First-principles data

tetragonal FeV2O6 (space group P42nm) by r2SCAN+U shifted to the HSE06 gap => refractive index in the long-wavelength limit 2.83, ε∞ 8.01, 589 nm refractive index 3.25, static electronic birefringence 0.095, birefringence (λ = 589 nm) 0.177, absorption threshold for vertical transitions at α = 1 μm⁻¹ 2.30 eV
trigonal Mg2Ga2Se4S (space group P-3m1) by r2SCAN+rVV10 shifted to the HSE06 gap => real part of the refractive index at 589 nm with the electric field perpendicular to c 2.57, refractive index at 589 nm for light polarized along c 2.74
3R-CaSi2 (space group R-3m) by DFT-r2SCAN => Ca 3d partial density of states at the Fermi level per eV per Ca atom 0.35, Si 3p partial density of states at the Fermi level per eV per Si atom 0.085
monoclinic Sr6Pd3Ga (space group P21/m) by DFT-r2SCAN => electric field gradient (EFG) Vzz at gallium nuclei -4.03 ×10²¹ V/m², quadrupole asymmetry parameter for gallium 0.58, magnitude of e²qQ/h at the Ga site 16.7 MHz, Ga NQR frequency ν_NQR (highest line) 8.78 MHz